Simulation summary

Task: estimate the PET-OMAD-S (machine-learned potential) result for LuNaO2 (No. 194).
Answer: V/N 12.9 Å³/atom

Task: estimate the MACE-MPA-0 (machine-learned potential) result for Hf3P4Ti (No. 156).
Answer: K0 128 GPa

Q: What does DFT (r2SCAN) give for BLiN2Na2 (No. 139)?
A: The heat of formation is -0.57 eV/atom.

Task: estimate the PET-MAD-S 1.6 (machine-learned potential) result for GeHf2 (No. 140) (-1% [110] uniaxial strain) (remark: without LO-TO splitting).
Answer: maximum zone-center phonon frequency (no LO-TO splitting) 234 cm-1

Task: estimate the DFT (r2SCAN) result for As2Ba2Cd2O (No. 139).
Answer: frequency of the lowest Γ-point optical mode (negative values denote imaginary frequencies) 27.29 cm-1

Task: estimate the optB86b-vdW result for NbPtTi2 (No. 225).
Answer: heat of formation -0.56 eV/atom

Task: estimate the r2SCAN+D3(BJ) result for As2CaLaPd2 (No. 164).
Answer: theoretical band gap Eg 0.00 eV

Task: estimate the DFT-PBEsol result for Ag3AsSe4 (No. 215).
Answer: V/N 25.3 Å³/atom

Q: What does SCAN+rVV10 give for NbPtSi (No. 186)?
A: The heat of formation is -0.80 eV/atom.

Task: estimate the DFT-PBEsol result for InY4Zn (No. 123).
Answer: V/N 26.4 Å³/atom

Task: estimate the r2SCAN+rVV10 result for Sn6SiS8 (F-43m).
Answer: density 3.595 g/cm³, average distance from each atom to its closest neighbor 2.417 Å, a 12.26 Å and nearest-neighbor distance averaged over S atoms 2.338 Å

Task: estimate the vdW-DF-cx result for SeTe2Zn3 (No. 156).
Answer: V/N 27.2 Å³/atom